According to PBEsol on r²SCAN geometries, dissolved Ag in TiC (Fm-3m) (rich limits set by the pure elements or spontaneous vacancies, ignoring other compounds) (remark: not checked against measurements) has an equilibrium activation energy of diffusion as an interstitial, from its most stable site (Ti-rich) of 7.20 eV and an equilibrium activation energy of diffusion as an interstitial, from its most stable site (C-rich) of 6.53 eV.
According to r²SCAN on HSE06 geometries, a complex of a H interstitial defect and a substitutional C impurity in diamond cubic elemental silicon (charge 0, spin 1/2, about C3v symmetry, nucleus: Si with 4 Si at 2.35 to 2.37 Å, 3.86 Å from the atom with the most spin, mean of 6 alike) has a net spin on the atom (in its Voronoi cell) of 0.007 electrons.
At the scalar-relativistic LDA level, a free pair of neutral sulfur and tin atoms (lowest-energy state found, classical scattering from the repulsive branch, as a function of c.m. collision energy) (remark: not checked against measurements) shows a momentum-transfer cross section (at 100 eV) of 4.07 Å², a momentum-transfer cross section (at 300 eV) of 2.46 Å², a momentum-transfer cross section (at 1000 eV) of 1.30 Å² and a momentum-transfer cross section (at 3000 eV) of 0.628 Å².
At the RPBE level, Ta at the coincidence interface of Mo(110) with N-terminated WC-type TaN(0001) (one solute atom per 1.05 nm², matched at 15:14 surface cells, rotated by 0.4°, TaN strained by 1.4% and -0.7%) (remark: not checked against measurements; an idealized interface, with no sites tried inside the TaN) shows a segregation energy from a substitutional site in bulk Mo (negative if bound) (most stable site) of -0.53 eV.
At the LAK + Landauer transport level, interstitial H at the Σ3 (112)[1-10] symmetric tilt grain boundary in CsCl-type RuAl (4.59 solute atoms per nm²) (remark: the same calculation in r2SCAN missed its lab check on pure metals' clean boundaries) shows a specific resistance added to the clean boundary's of -0.057 fΩ m², a specific resistance of 0.641 fΩ m², a mean electron reflection probability of 46.6 % and a Landauer conductance per area of 0.7277 ×10¹⁵ S/m².
At the hybrid DFT (HSE06) level, Al5Ni2Zr (#139) (crystal structure from r2SCAN) shows a mean Fermi velocity of 7.49 ×10⁵ m/s.
At the LC-ωPBE-D3(BJ)/SMD//B3LYP-D4 level, NH2OH + Si(OH)3(N(SiH3)2) → Si(OH)3(ONH2) + SiH3(NHSiH3) (in water) (undissociated solutes at 1 mol L⁻¹ in pure water, no explicit solvent molecules) (remark: checked against only a few measurements) shows a Gibbs energy of reaction at 25 °C of -18.5 kJ/mol.
At the r²SCAN+rVV10 level, a neutral Sc atom on Ga's site in GaN(0001):H (0.75 ML H coverage, 1.05 nm² surface cell) shows a mean length of the Sc atom's bonds to the host (in the top atomic layer (a covered site)) of 2.09 Å, a mean length of the Sc atom's bonds to the host (in the top atomic layer (a threefold site)) of 2.04 Å, a mean length of the Sc atom's bonds to the host (in the third atomic layer) of 2.07 Å and a mean length of the Sc atom's bonds to the host (in the fifth atomic layer) of 2.07 Å.